Calculated properties

| Formula | Symmetry | Case | Method | Remark | Result |
|---|---|---|---|---|---|
| LaPtGeSi | P21/m | (110) surface, 9.0 Å film | vdW-DF3-opt2 | - | density of states within about 0.2 eV of the Fermi energy 0.562 states/eV per atom |
| Pt4Se10Sn | P-3m1 | neutral platinum interstitial, 45 atoms per supercell, pure elements as reference | rev-vdW-DF2 | doubtful: it includes the strain energy of another functional's geometry | E_f 1.57 eV |
| CaMo2O8Pb | I-4 | - | GGA-PBEsol | - | calculated band gap 2.63 eV |
| Al6As5Sb | R3 | neutral Sb-on-As antisite (site 2 of 3), 48-atom cell, from the pure elements | HSE | - | E_f 0.80 eV |